Calculated properties

Formula; Space group; System; Theory; Remark; Result
neutral aqueous hydrolysis of Ge(OGeH3)2(OH)–OGeH3 (a cluster mimicking GeO2) at the Ge–O bond; -; 3 further explicit waters, in pure water, associative path; ωB97M-V/SMD//B3LYP-D4; this method missed its lab check; "gas-phase electronic part of the Gibbs energy barrier at 25 °C -26.9 kJ/mol; continuum solvation part of the Gibbs energy barrier at 25 °C 37.7 kJ/mol; zero-point part of the Gibbs energy barrier at 25 °C 2.1 kJ/mol; thermal enthalpy part of the Gibbs energy barrier at 25 °C -5.5 kJ/mol; entropic (-TΔS) part of the Gibbs energy barrier at 25 °C 60.3 kJ/mol"
aluminum nitride AlN; -; hafnium-vacancy pair (Hf_{Al}–V_{N}), net spin 1 μB at charge +1 and 2 μB at charge 0; DFT (r2SCAN); such energies were too low in their lab check; "vertical emission energy if radiative (electron capture at charge +1) 1.43 eV; vertical photoionization energy (electron release from charge 0) 2.87 eV; vertical emission energy if radiative (hole capture at charge 0) 2.04 eV; vertical photoionization energy (hole release from charge +1) 3.47 eV"
Si2H6 adsorbed on bare β-Si3N4(0001); -; coverage 0.67 per nm², intact; r²SCAN+rVV10; "the surface is metastable, as it has a lower form; at best metastable, as a reacted form is lower in r2SCAN+rVV10"; "deformation energy of the surface 0.17 eV; deformation energy of the adsorbate 0.22 eV; interaction energy of the deformed adsorbate and surface -1.55 eV; nonlocal dispersion term of the adsorption energy -0.30 eV"
hydroxylated (-111) face of monoclinic-phase ZrO2 bearing 4.5 bridging OH groups per square nanometer; -; "surface Zr atom (bonded to 6 O, and to N of the adsorbate; 1.4 Å below the adsorbate-free surface's top heavy atom) beside intact adsorbed Hf(NMe2)4, coverage 0.75 per nm²"; r²SCAN ΔSCF on r²SCAN+rVV10 geometries; "its lab check passed, but had no case like this; its calibration, in a metal, may not carry over; a bond of the surface opens; less sure for a transition metal in a compound"; core-level Zr 3d5/2 binding energy (from the vacuum level of the adsorbate-free surface, calibrated to one measured line) 186.02 eV
monoclinic Ga2O3; -; nitrogen-sulfur pair (N_{O}–S_{O}), charge 0, spin 1/2, on the O site with 3 Ga at a mean 1.91 Å and the O site with 3 Ga at a mean 1.87 Å, about C1 symmetry, nucleus: S with 3 Ga at 2.19 to 2.28 Å, part of the defect, 3.21 Å from the atom with the most spin; DD-PBE0 on HSE06 geometries; "this charge is never the stable one; the isotropic part lacks core polarization"; "isotropic ³³S hyperfine coupling a 0.11 MHz; axial ³³S hyperfine coupling b (A∥ = a + 2b) 2.98 MHz"
tantalum boride TaB2; P6/mmm; manganese diffusing by the vacancy mechanism, on Ta's site, paired with a vacancy of Ta; DFT (r2SCAN); "not checked against measurements; the ideal crystal is unstable in this method"; solute-vacancy binding energy (positive if they attract) 0.01 eV
elementary step Al(CH3)Cl* → AlCl* + CH3* over Al/Cu-terminated η2-CuAl(001) with lattice axes ordered b < c < a; -; -; harmonic transition-state theory on rev-vdW-DF2; this method missed its lab check on barriers; "log10 of the forward rate constant in s⁻¹ (200 °C) 5.4; log10 of the forward rate constant in s⁻¹ (300 °C) 6.6; log10 of the forward rate constant in s⁻¹ (400 °C) 7.5; log10 of the backward rate constant in s⁻¹ (300 °C, per site at unit coverages) 7.3"
Ta adatom on free-standing monolayer 2H-WS2; -; -; dielectric-dependent range-separated hybrid r²SCAN; a charge is only barely stable; "highest stable charge 2 e; lowest stable charge -1 e"
F⁻-induced Si–O bond scission in the SiO2 model cluster Si(OH)2F-OSi(OH)3 in water; -; no further explicit waters, etchant at 1 mol/L, associative path; ωB97M-V/SMD//B3LYP-D4; "this method missed its lab check; the change with temperature is unreliable; with so few waters the barrier may be far off"; "Gibbs energy barrier at 80 °C (largest rise from the reactants or any minimum reached first) 68.2 kJ/mol; log10 of the Eyring rate per bond in s⁻¹ (80 °C, 1 mol/L of etchant) 2.8"
oxygen vacancy with incorporated sulfur near the interface between amorphous HfO2 and the amorphous In2O3 beneath it; -; 0.0 Å into the amorphous HfO2 from interface 1; hybrid DFT (HSE06); "one site in one model; a metastable level; the glass itself may hold the carrier; this method missed its lab check"; transition level above valence band of amorphous In2O3 (+1/0) 1.25 eV
theta-Al2O3; -; nitrogen-silicon pair (N_{O}–Si_{Al}), charge 0, at a 4-fold site of O, Cs symmetry, atom: the defect's N, with 1 Si and 3 Al as neighbours; DFT (r2SCAN); -; "single-atom (Einstein) wavenumber (stiffest axis, with all other atoms held) 908 cm-1; single-atom (Einstein) wavenumber (middle axis, with all other atoms held) 612 cm-1; single-atom (Einstein) wavenumber (softest axis, with all other atoms held) 565 cm-1"
oxidative addition (OA) saddle point of the gas-phase reaction RhCl(CO) + Cl2 → RhCl3(CO); -; singlet path; ωB97X-D3(BJ); spin-contaminated; "Cl-Cl distance (breaking bond) 2.67 Å; Cl-Cl Mayer bond order (breaking bond) 0.29; Rh-Cl distance (shorter forming bond) 2.24 Å; Rh-Cl Mayer bond order (shorter forming bond) 0.88; Rh-Cl distance (longer forming bond) 3.45 Å; Rh-Cl Mayer bond order (longer forming bond) 0.08"
hafnon (HfSiO4); -; germanium at the hafnium position, net spin 0 μB at charge 0 and 1 μB at charge -1; DFT (r2SCAN); one charge is never the lowest (negative U); "mass-weighted displacement ΔQ between the charge states (0/-1) 2.86 amu^½ Å; largest displacement of an atom between the charge states (0/-1) 0.21 Å"
gaseous Co(NH2NH)(EtCp); -; -; PW6B95-D3(BJ)//ωB97X-D3(BJ); -; energy of the quartet relative to the doublet 24.5 kJ/mol
HBr/Si(100) at a coverage of 6.8 HBr per nm² (starting from the clean p(2×2) buckled-dimer surface); -; recoil ejection of H from the surface, kick along the outward normal to the H atom, which has 1 H-Si bond to the surface and lies 1.61 Å below the highest atom, 1.18 nm² cell at 0 K; RPBE on r²SCAN geometries; the same calculation in r2SCAN missed its lab check on differences between elements' cohesive energies; frozen-atom removal energy (to take neutral H far away with every atom frozen) 3.41 eV
amorphous InGaZnO_x (In/Ga/Zn molar ratio 3/2/1); -; "H atom (neighbours In at 1.83 Å (which has 4 O), In at 2.11 Å (4 O), In at 2.37 Å (6 O); nearest O at 2.43 and 2.54 Å) at an O vacancy holding one H (charge -1; as H on metal; the missing O was bonded to 2 In and 1 Ga; nearest metals Ga at 1.7 Å, In at 1.8 Å, In at 2.2 Å, Ga at 3.1 Å and Ga at 3.4 Å)"; DFT (r2SCAN); "such values missed their lab check, which had only other elements; a learned potential made the glass; it may ionize in a larger cell; metals trap two of the electrons, and in HSE06 such forms are almost never as stable as charge +1"; "quadrupole coupling C_Q of ²H 0.047 MHz; field-gradient asymmetry η 0.25"
initially bare WO3(001) (monoclinic phase), 2.8 O/nm² exchanged, 2 F in for every O out; -; reaction O(surface) + 2 HF(g) → 2 F(surface) + H2O(g), 1.08 nm² cell; RPBE//r²SCAN+rVV10; not checked against measurements; "mean reaction energy (from zero up to this coverage) -0.17 eV; mean reaction energy (from 1.8 per nm² up to this coverage) -0.31 eV"
gaseous SnF2Br; -; name: bromodifluorotin; binary-encounter-Bethe (BEB) theory on G0W0 levels//ωB97X-D3(BJ); not checked against measurements; "total electron-impact ionization cross section at 12 eV 0.146 Å²; total electron-impact ionization cross section at 15 eV 1.12 Å²; total electron-impact ionization cross section at 20 eV 3.31 Å²; total electron-impact ionization cross section at 30 eV 6.35 Å²; total electron-impact ionization cross section at 50 eV 8.89 Å²; total electron-impact ionization cross section at 70 eV 9.54 Å²"
one adsorbed Ti atom on an Mo(211) substrate; -; -; RPBE; the same calculation in r2SCAN+rVV10 missed its lab check on metal adatoms; adsorption energy from the free atom (negative if bound) -5.021 eV
niobium silicide NbSi2; P6222; indium at the silicon position, rich limits set by the pure elements or spontaneous vacancies, ignoring other compounds; PBEsol on r²SCAN geometries; not checked against measurements; "solution energy (Nb-rich, In from bulk In) 0.93 eV; solution energy (Si-rich, In from bulk In) 1.92 eV"
amorphous InGaZnO_x (In/Ga/Zn molar ratio 10/1/1); -; O atom (bonded to 2 In and 1 Ga at 1.84 to 2.12 Å), defect-free, quenched sample 5; LAK on r²SCAN geometries; "such values missed their lab check; a learned potential made the glass"; quadrupole coupling C_Q of ¹⁷O 4.90 MHz
oxidative-addition channel of the gas-phase Rh(acac)(CO) + HBr reaction leading to RhH(acac)Br(CO); -; acac: acetylacetonate; collision theory for hard spheres 5 Å across; "not checked against measurements; no saddle was found, and the real rate may be far lower; may be far slower at low pressure"; "log10 of an upper bound on the rate constant in cm³ molecule⁻¹ s⁻¹ (100 °C, high-pressure limit) -9.5; log10 of an upper bound on the rate constant in cm³ molecule⁻¹ s⁻¹ (200 °C, high-pressure limit) -9.5; log10 of an upper bound on the rate constant in cm³ molecule⁻¹ s⁻¹ (300 °C, high-pressure limit) -9.5; log10 of an upper bound on the rate constant in cm³ molecule⁻¹ s⁻¹ (400 °C, high-pressure limit) -9.4"
gaseous ScEt2(OH); -; name: diethyl(hydroxo)scandium; ωB97X-D3(BJ); -; zero-point energy 3.765 eV
rutile GeO2; P42/mnm; copper at the germanium position, charge +1, spin 2, about C2v symmetry, nucleus: Ge with 6 O at 1.82 to 1.98 Å, 2.94 Å from the atom with the most spin, mean of 2 alike; r²SCAN on HSE06 geometries; "not a gapped ground state in this method; the isotropic part lacks core polarization"; "isotropic ⁷³Ge hyperfine coupling a 3.88 MHz; axial ⁷³Ge hyperfine coupling b (A∥ = a + 2b) -0.09 MHz"
Hf0.5Zr0.5O2 in the centrosymmetric, antipolar orthorhombic Pbca structure; -; clamped to the polar phase's (011) plane at 0% biaxial strain, in its own lowest orientation, one quasi-random Hf16Zr16O64 cell; DFT-PBEsol; not checked against measurements; "shortest edge of the pseudocubic cell 5.008 Å; middle edge of the pseudocubic cell 5.061 Å; longest edge of the pseudocubic cell 5.242 Å"
amorphous In-Zn oxide (In:Zn = 1:2); -; nearest metal to an H on metal at an O vacancy holding one H (charge +1); r²SCAN ΔSCF; "not checked against measurements; a learned potential made the glass; without the cell's charged background, about 0.2 eV higher per unit of positive charge; some sites include a lasting rearrangement of the glass"; "core-level Zn 2p binding-energy shift (relative to its element's mean in the defect-free film, mean over 18 sites where that is Zn) 0.36 eV; core-level Zn 2p binding-energy shift (relative to its element's mean in the defect-free film, lowest of 18 sites where that is Zn) 0.00 eV; core-level Zn 2p binding-energy shift (relative to its element's mean in the defect-free film, highest of 18 sites where that is Zn) 0.71 eV"
one S atom on free-standing graphene with a six-carbon vacancy (one hexagon) functionalized with 6 H atoms, one per rim carbon; -; -; rev-vdW-DF2 on r²SCAN+rVV10 geometries; "barely checked against measurements; a lower state that displaces an atom of the sheet isn't counted"; "binding energy (at its deepest site, against the free atom, positive if bound) 1.69 eV; energy relative to an adatom on the pristine sheet (at its deepest site) -0.85 eV"
the Si vacancy on Pd-terminated Fe2P-type Pd2Si(11-20); -; ideal cut, lowest-energy termination; DFT (r2SCAN); "not checked against measurements; its lowest form is Pd vacancy plus Pd on Si's site; a lower path may exist; this ideal face wouldn't be stable in equilibrium; the crystal distorts easily, so it may depend on the cell"; magnitude of the saddle's imaginary frequency (along [001]) 1.2 THz
indium phosphide InP; -; chlorine at the phosphorus position, neutral, Cl relaxed off the site, like an interstitial beside a vacancy, 1e20 defects/cm³; HSE06 (partly with r²SCAN force constants) + T-matrix and Boltzmann transport; "the same calculation in r2SCAN missed its lab check; rough, as an atom is too loosely held to be harmonic"; "mean phonon-defect scattering rate from the force-constant change alone (0.5 THz) 0.94 ns⁻¹; mean phonon-defect scattering rate from the force-constant change alone (1 THz) 78 ns⁻¹; mean phonon-defect scattering rate from the force-constant change alone (1.5 THz) 150 ns⁻¹; mean phonon-defect scattering rate from the force-constant change alone (2 THz) 69 ns⁻¹; mean phonon-defect scattering rate from the force-constant change alone (3 THz) 65 ns⁻¹"
zinc oxide ZnO; -; aluminum-lithium pair (Al_{Zn}–Li_{Zn}), charge 0, Cs symmetry, local vibrational mode: the 2nd highest of 10; PBEsol at r²SCAN's lattice; its lab check passed, but had no case like this; harmonic wavenumber 661 cm-1
substitutional Se on the site of a threefold N with two Ga and one Al neighbours, near the SiO2/polar Al0.25Ga0.75N interface; -; 1.1 Å into the Al0.25Ga0.75N from interface 2, the N face, (000-1), of Al0.25Ga0.75N against SiO2; hybrid DFT (HSE06); "one site in one model; its depth differs with its charge"; "net spin moment (charge state +2) 0.00 μB; length of the Se atom's shortest bond, to O (charge state +2) 1.892 Å; intrinsic atomic orbital (IAO) charge of the Se atom (charge state +2) 0.43 e"
Ge-Ge bond cleavage in Ge(GeH3)(OH)2-GeH3 (a cluster model of germanium) by HF2⁻ in aqueous solution; -; 6 further explicit waters, etchant at 1 mol/L, associative path; ωB97M-V/C-PCM//B3LYP-D4; "this method missed its lab check; the change with temperature is unreliable; ωB97M-V's barriers for Ge and SiGe are far above those from measured etch rates"; log10 of the Eyring rate per bond in s⁻¹ (80 °C, 1 mol/L of etchant) -6.7